Simulation summary

Compound; Symmetry; Case; Theory; Remark; Isotropic ²⁷Al hyperfine coupling a [MHz]; Axial ²⁷Al hyperfine coupling b (A∥ = a + 2b) [MHz]
wurtzite AlN; P63mc; interstitial H next to interstitial N, charge +1, spin 1/2, about C1 symmetry, nucleus: Al with 4 N at 1.84 to 1.93 Å, 2.73 Å from the atom with the most spin; PBEsol on HSE06 geometries; the isotropic part lacks core polarization; 34.6; 5.95
α-Al2O3; R-3c; vacancy of Al next to interstitial H, charge -1, spin 1/2, about C1 symmetry, nucleus: Al with 6 O at 1.85 to 1.97 Å, 3.99 Å from the atom with the most spin; PBEsol on HSE06 geometries; the isotropic part lacks core polarization; 4.14; 1.93